First-principles data

DD-PBE0 on HSE06 geometries gives Sr on Hf's site next to interstitial Cu in monoclinic HfO2 [P21/c] (charge 0, spin 1/2, about C1 symmetry, nucleus: Hf with 7 O at 2.04 to 2.29 Å, 3.77 Å from the atom with the most spin) (remark: hardly checked against measurements for such a metal; the isotropic part lacks core polarization) an isotropic ¹⁷⁷Hf hyperfine coupling a of 4.45 MHz and an axial ¹⁷⁷Hf hyperfine coupling b (A∥ = a + 2b) of 0.93 MHz.